HISS run on Y3PtAl3Si2 (P-62m), neutral Y vacancy, 27-atom cell finished: DOS within ~0.4 eV of E_F = 0.251 states/eV per atom
HSE run on ScAl2 (Cmmm), neutral H interstitial, 72-atom cell finished: DOS within ~0.4 eV of E_F = 0.308 states/eV per atom
SCAN run on Bi₂Ca₄Sb (I4̄2d), Sb_Bi× center, 28-atom cell finished: DOS within ~0.4 eV of E_F = 0.571 states/eV per atom
r²SCAN+SOC run on Ti2Ir6B (Fm-3m), neutral B vacancy, 36-atom cell finished: DOS within ~0.4 eV of E_F = 0.341 states/eV per atom
HSE run on Nb₂PdS₆ (C2/m), Pd_S× center (site 2 of 3), 27-atom cell finished: DOS within ~0.4 eV of E_F = 0.065 states/eV per atom
GGA-PBEsol run on P₃Sc₄Te (P6₃/mmc), Vac_P× center (site 1 of 2), 48-atom cell finished: DOS within ~0.4 eV of E_F = 0.328 states/eV per atom
HISS run on Au₁₁CuSr (P1̄) (remark: doubtful) finished: DOS within ~0.4 eV of E_F = 0.196 states/eV per atom
HISS run on Fe2P-type Pd₂Si, Al_Pd center (11-fold site), 5.56% Al finished: DOS within ~0.4 eV of E_F = 0.148 states/eV per atom
GAM run on Br₆CuMn (C2/m), Brᵢ× center, 24-atom cell finished: DOS within ~0.4 eV of E_F = 0.701 states/eV per atom, spin polarization ratio near the Fermi energy = 43.65 %, M_tot per cell = 7.142 Bohr magnetons, largest local spin magnetic moment μ_spin = 3.615 Bohr magnetons
BEEF-vdW run on Zr5AlC2 (P-6m2) finished: DOS within ~0.4 eV of E_F = 0.589 states/eV per atom
BLYP run on CSn (R3̄m) finished: DOS within ~0.4 eV of E_F = 0.103 states/eV per atom
r²SCAN run on NbS₆Se₂W₃ (P3m1), Vac_W× center (site 3 of 3), 48-atom cell finished: DOS within ~0.4 eV of E_F = 0.349 states/eV per atom